Compound & Space group & System & Method & Remark & Result \\
\hline
TaVGe & P$\bar{6}$2m, #189 & - & MS2 & - & net magnetic moment μ 0.42 Bohr magnetons per atom \\
RbCdBiBr5Cl & P1 & - & PET-OMAD-S (machine-learned potential) & - & cell volume per atom 36.8 Å^3/atom \\
SrCoRh$_{4}$P$_{2}$ & Immm, #71 & - & PET-OMat-S (machine-learned potential) & - & G$_{VRH}$ 62.70 GPa; VRH-averaged elastic modulus E 164.8 GPa; maximum zone-centre vibrational frequency of the computational cell 410.2 cm-1; enthalpy of mixing ΔH$_{mix}$ from the Immm end members SrRh$_{5}$P$_{2}$ and SrCo$_{5}$P$_{2}$ -3.052 meV/atom; Poisson's ratio from the Hill-averaged bulk and shear moduli 0.314; polycrystalline longitudinal elastic wave velocity v$_{l}$ 5.257 km/s \\
Ag$_{4}$Cu$_{3}$Al & R3m, #160 & (11$\bar{2}$0) surface, 5.6 Å thick & LDA & doubtful: it includes the strain energy of another functional's geometry & surface energy 1.62 J m⁻² \\
Ca$_{2}$CoIn$_{8}$ & P4/mmm, #123 & neutral indium self-interstitial ($\mathrm{In_{i}}$), 33 atoms per supercell & r2SCAN & - & max. displacement of host atoms 0.209 Å \\
Mg7In & P-6m2 & Sn substituting for Mg (site 2 of 3), 1.59% Sn & PBEsol & - & DOS near E$_{F}$ (about ±0.4 eV) 0.423 states/eV per atom \\
UCo$_{4}$B & P6/mmm, #191 & hafnium substituting for uranium ($\mathrm{Hf_{U}}$) (18-fold site), 1 out of 6 & PBEsol & doubtful & lattice parameter a 4.779 Å; unit-cell parameter c 6.855 Å; average nearest-neighbor distance at the 18-coordinate dopant site 2.773 Å; per-atom volume change ΔV/V$_{0}$ -0.765 % \\
Ni5Si & Cmmm & (010) surface, 5.1 Å film & PBEsol & - & net magnetic moment μ 0.21 Bohr magnetons per atom \\